{"compound": "amorphous InGaZnO4", "system": "O atom (bonded to 2 In and 1 Ga; 2.97 Å from the defect) at an O vacancy (charge +2; the missing O was bonded to 1 In and 3 Zn; nearest metals Zn at 2.0 Å, Zn at 2.1 Å, In at 2.3 Å, Zn at 2.6 Å and In at 3.2 Å)", "method": "LAK on r2SCAN geometries", "remark": "such values missed their lab check; a learned potential made the glass; the sign means little, as η is near 1", "nuclear quadrupole coupling constant C_Q of ¹⁷O [MHz]": -3.56}